Calculated properties

We ran HSE on monoclinic RbIBr (space group No. 8) (on the lattice of CsIBr) and found that its computed E_g is 2.1 eV.
We ran HSE on tetragonal barium ruthenium cadmium nitride (Ba2RuCdN) (space group No. 123) (remark: without LO-TO splitting) and found that its highest phonon wavenumber at q = 0 (without LO–TO splitting) is 613 cm-1.
When tetragonal bismuth manganese aluminum oxide (Bi2MnAlO6) (space group No. 123) is calculated with vdW-DF2, the density of states within about 0.2 eV of the Fermi energy is 0.255 states/eV per atom, the spin polarization near the Fermi level is 44.98 % and the largest local spin magnetic moment μ_spin is 3.312 μB.
We ran SevenNet-0 (machine-learned potential) on FeCuGa2 (space group P4/mmm) (-2.4% uniaxial strain along [001]) and found that its mean atomic volume is 13 A^3/atom.
We ran SevenNet-l3i5 (machine-learned potential) on Co3Cu8 (space group C2/m) and found that its shear modulus (VRH average) is 54.89 GPa, its modulus of elasticity (Hill average) is 150.2 GPa, its ν_H is 0.368, its longitudinal sound velocity v_l (polycrystalline) is 5.424 km s⁻¹, its transverse acoustic velocity v_T in polycrystalline form is 2.478 km s⁻¹ and its Debye temperature (elastic) is 367.6 K.
We ran PBEsol+SOC on tetragonal intermetallic Ti4WCu3 (space group No. 123) and found that its density of states within about 0.2 eV of the Fermi energy is 1.012 states/eV per atom, its largest local spin magnetic moment μ_spin is 0.603 μB and its max. abs. orbital moment on a single atom is 0.005 μB.
We ran HSE06+D3 on GaBN2 (space group P-6m2) (at 1 GPa) and found that its mean atomic volume is 13 A^3/atom.
When trigonal tungsten molybdenum oxide (WMo2O8) (space group No. 164) is calculated with LAK (remark: doubtful: it includes the strain energy of another functional's geometry), the enthalpy of formation is -2.2 eV per atom.